DFT results

Q: What does r2SCAN+rVV10 give for P63/mmc MoSe2(0001) with a Pnma Cr3C2(100) overlayer?
A: The shortest interatomic distance across the interface is 2.31 angstrom and the interface dipole potential step ΔV is -0.130 eV.

Task: estimate the r2SCAN+rVV10 result for P-43m Cu3TaSe4(100) with a Fm-3m BaO(100) overlayer.
Answer: shortest interatomic distance across the interface 1.84 angstrom

Q: What does r2SCAN+rVV10 give for Fd-3m HfMo2(110) on F-43m CdS(110)?
A: The shortest interatomic distance across the interface is 2.47 angstrom and the interface dipole potential step ΔV is -0.201 eV.

Task: estimate the r2SCAN+rVV10 result for P-3m1 La2O2Se(0001) with a Fm-3m TiN(100) overlayer.
Answer: shortest interatomic distance across the interface 1.99 angstrom and interface dipole potential step ΔV 0.590 eV

Task: estimate the r2SCAN+rVV10 result for P42/mbc SeO2(100) with a P-31m Ta2N(10-10) overlayer.
Answer: shortest interatomic distance across the interface 1.84 angstrom and interface dipole potential step ΔV -2.07 eV

Q: What does r2SCAN+rVV10 give for P-43m Cu3TaS4(110) with a P4/mmm TaRu(101) overlayer?
A: The shortest interatomic distance across the interface is 2.41 angstrom and the interface dipole potential step ΔV is -0.982 eV.

Task: estimate the r2SCAN+rVV10 result for P63/mmc Ti(0001) on Fm-3m SrTe(100).
Answer: shortest interatomic distance across the interface 2.84 angstrom and interface dipole potential step ΔV 1.98 eV

Task: estimate the r2SCAN+rVV10 result for P-3m1 HfS2(0001) with a Pm-3m TmTl(110) overlayer.
Answer: shortest interatomic distance across the interface 2.60 angstrom and interface dipole potential step ΔV -1.33 eV

Task: estimate the r2SCAN+rVV10 result for F-43m ScPdSb(110) with an Im-3m Na(110) overlayer.
Answer: shortest interatomic distance across the interface 2.86 angstrom and interface dipole potential step ΔV -1.16 eV

Q: What does r2SCAN+rVV10 give for P212121 As2O5(110) with a P-6m2 WC(11-20) overlayer, coincidence cell 4?
A: The shortest interatomic distance across the interface is 1.87 angstrom and the interface dipole potential step ΔV is -1.07 eV.

Q: What does r2SCAN+rVV10 give for Fm-3m Co(110) on Pmc21 AlGaN2(100) [wurtzite (11-20)], fit 2?
A: The shortest interatomic distance across the interface is 1.96 angstrom and the interface dipole potential step ΔV is -0.0436 eV.

Q: What does r2SCAN+rVV10 give for F-43m AlP(100) with a Pnma InSbS3(001) overlayer?
A: The shortest interatomic distance across the interface is 2.10 angstrom and the interface dipole potential step ΔV is -0.475 eV.

Task: estimate the r2SCAN+rVV10 result for Fm-3m Ir(110) on Pnma GdAlO3(001).
Answer: shortest interatomic distance across the interface 1.99 angstrom and interface dipole potential step ΔV 0.130 eV

Task: estimate the r2SCAN+rVV10 result for P3221 SiO2(10-10) with a Cmce BaSiN2(010) overlayer.
Answer: shortest interatomic distance across the interface 2.47 angstrom

Q: What does r2SCAN+rVV10 give for I-42d ZnGeAs2(101) with a Fm-3m AcH2(110) overlayer?
A: The shortest interatomic distance across the interface is 1.79 angstrom and the interface dipole potential step ΔV is -2.41 eV.

Task: estimate the r2SCAN+rVV10 result for Pmn21 Ag3PS4(100) with a P4/mmm TiAlN2(001) [rock salt (100)] overlayer.
Answer: shortest interatomic distance across the interface 2.54 angstrom and interface dipole potential step ΔV -3.43 eV

Q: What does r2SCAN+rVV10 give for Pa-3 SrN2O6(100) on F-43m AlP(100)?
A: The shortest interatomic distance across the interface is 1.89 angstrom and the interface dipole potential step ΔV is -1.81 eV.

Q: What does r2SCAN+rVV10 give for P63/mcm Y5Si3(10-10) on R-3 Ba2BiSbO6(10-14)?
A: The shortest interatomic distance across the interface is 2.05 angstrom and the interface dipole potential step ΔV is -1.34 eV.

Q: What does r2SCAN+rVV10 give for Cmce LaOS(201) with a Fm-3m Ag(100) overlayer?
A: The shortest interatomic distance across the interface is 2.25 angstrom and the interface dipole potential step ΔV is 0.848 eV.

Task: estimate the r2SCAN+rVV10 result for Fd-3m Si(111) with a Fm-3m TmN(100) overlayer, coincidence cell 2.
Answer: shortest interatomic distance across the interface 1.81 angstrom

Q: What does r2SCAN+rVV10 give for Pm-3m NiAl(110) on P-3m1 ZrSe2(0001)?
A: The shortest interatomic distance across the interface is 2.40 angstrom and the interface dipole potential step ΔV is -0.348 eV.

Q: What does r2SCAN+rVV10 give for Fm-3m Au(111) on I-42d AgInTe2(110), fit 2?
A: The shortest interatomic distance across the interface is 2.69 angstrom and the interface dipole potential step ΔV is 0.630 eV.

Q: What does r2SCAN+rVV10 give for Pnma LaGaO3(001) with a Fm-3m Rh(110) overlayer?
A: The shortest interatomic distance across the interface is 1.97 angstrom and the interface dipole potential step ΔV is 0.137 eV.

Q: What does r2SCAN+rVV10 give for P4/nmm LaOBr(001) with a Pm-3m BaMoO3(100) overlayer?
A: The shortest interatomic distance across the interface is 2.72 angstrom and the interface dipole potential step ΔV is 0.373 eV.